DFT results

crystal	space group	system	functional	Sn Mössbauer shift δ (w.r.t. CaSnO₃ or SnO₂) [mm/s]	Mössbauer quadrupole splitting of tin [mm/s]	electric field gradient V_zz at Sn [×10²¹ V/m²]	Sn quadrupolar asymmetry parameter η_Q
GaSnI2Cl	Cmcm	119Sn Mössbauer spectrum	r²SCAN+rVV10	4.13	-0.80	9.69	0.07